DFT-r2SCAN run on Hf2Zr3Ga3 (P63/mcm) finished: ρλ figure of merit along the worst transport axis = 28.7 ×10⁻¹⁶ Ω m²
DFT-r2SCAN run on ScVRu2 (P4/mmm) finished: ρλ figure of merit along the worst transport axis = 14.4 ×10⁻¹⁶ Ω m²
DFT-r2SCAN run on Cr3Co3B4 (Amm2) finished: ρλ figure of merit along the worst transport axis = 18.2 ×10⁻¹⁶ Ω m², spin polarization of the current = -4 %
DFT-r2SCAN run on Ca5Ir2Zn5 (C2/m) finished: ρλ figure of merit along the worst transport axis = 36.5 ×10⁻¹⁶ Ω m²
DFT-r2SCAN run on CoRhAs (P4/nmm) finished: ρλ figure of merit along the worst transport axis = 31.3 ×10⁻¹⁶ Ω m²
DFT-r2SCAN run on Zr6C2O (Pnnm) finished: ρλ figure of merit along the worst transport axis = 47.2 ×10⁻¹⁶ Ω m²
DFT-r2SCAN run on Zr2NiZn16 (R3m) finished: ρλ figure of merit along the worst transport axis = 21.0 ×10⁻¹⁶ Ω m²
DFT-r2SCAN run on Sr2ZrIr4Ge3 (P-4m2) finished: ρλ figure of merit along the worst transport axis = 45.1 ×10⁻¹⁶ Ω m²
DFT-r2SCAN run on Cu2Au3In (Cmmm) finished: ρλ figure of merit along the worst transport axis = 9.62 ×10⁻¹⁶ Ω m²
DFT-r2SCAN run on VMoPd4 (Pmmm) finished: ρλ figure of merit along the worst transport axis = 26.3 ×10⁻¹⁶ Ω m²
DFT-r2SCAN run on ScRh3P2 (C2/m) finished: ρλ figure of merit along the worst transport axis = 107 ×10⁻¹⁶ Ω m²
DFT-r2SCAN run on La2CuSiN (P21/m) finished: ρλ figure of merit along the worst transport axis = 82.1 ×10⁻¹⁶ Ω m²
DFT-r2SCAN run on BaAu2In2 (Pnma) finished: ρλ figure of merit along the worst transport axis = 30.5 ×10⁻¹⁶ Ω m²
DFT-r2SCAN run on Cu3MnS4 (Pmn21) finished: ρλ figure of merit along the worst transport axis = 58.3 ×10⁻¹⁶ Ω m², spin polarization of the current = 93 %
r2SCAN+rVV10 run on Sr2InN (P21/m) finished: ρλ figure of merit along the worst transport axis = 825 ×10⁻¹⁶ Ω m²
DFT-r2SCAN run on Sr2RhPdZn (Imm2) finished: ρλ figure of merit along the worst transport axis = 25.4 ×10⁻¹⁶ Ω m²
DFT-r2SCAN run on CrRu2Zn (P4/mmm) finished: ρλ figure of merit along the worst transport axis = 21.6 ×10⁻¹⁶ Ω m², spin polarization of the current = -5 %
DFT-r2SCAN run on Mg2Cu3Zn (P63/mmc) finished: ρλ figure of merit along the worst transport axis = 15.5 ×10⁻¹⁶ Ω m²
DFT-r2SCAN run on YMgAu4 (C2/m) finished: ρλ figure of merit along the worst transport axis = 15.1 ×10⁻¹⁶ Ω m²
DFT-r2SCAN run on Zr4CuC2 (Cmcm) finished: ρλ figure of merit along the worst transport axis = 33.7 ×10⁻¹⁶ Ω m²
DFT-r2SCAN run on Ti4Rh4Pt5 (I4/m) finished: ρλ figure of merit along the worst transport axis = 20.9 ×10⁻¹⁶ Ω m²
DFT-r2SCAN run on La2Fe3CoSi4 (P-4m2) finished: ρλ figure of merit along the worst transport axis = 32.7 ×10⁻¹⁶ Ω m²
DFT-r2SCAN run on Ti3NiPt2Ga2Al (Amm2) finished: ρλ figure of merit along the worst transport axis = 403 ×10⁻¹⁶ Ω m²
DFT-r2SCAN run on Ca3RhIn3Sn2 (P-62m) finished: ρλ figure of merit along the worst transport axis = 20.5 ×10⁻¹⁶ Ω m²